* Ru1 Ti1 in Pm-3m, interstitial carbon atom (C_{i}), most stable position, C coordination: 2 Ru + 4 Ti: DFT (r2SCAN) smallest ħω of the three localized C modes in a rigid host lattice 59 meV, ħω_2 of C in the frozen host (ω_1 ≤ ω_2 ≤ ω_3) 59 meV, vibrational quantum hν of C in a rigid host (stiffest of three modes) 116 meV
* N1 Nb2 in P-31m, V_N–C complex, minimum-energy V_N site, C neighbors: 6 Nb: DFT (r2SCAN) smallest ħω of the three localized C modes in a rigid host lattice 76 meV, ħω_2 of C in the frozen host (ω_1 ≤ ω_2 ≤ ω_3) 78 meV, vibrational quantum hν of C in a rigid host (stiffest of three modes) 78 meV
* TiAlN2 in I41/amd, C migration by the interstitial mechanism, at rest C takes a site of N and pushes that atom out, at the highest saddle for diffusion in three dimensions, C next to 2 N and 1 Al and 1 Ti: DFT (r2SCAN) lower vibrational energy ħω of C perpendicular to the migration path (host atoms fixed) 61 meV, higher vibrational energy ħω of C perpendicular to the migration path (host atoms fixed) 141 meV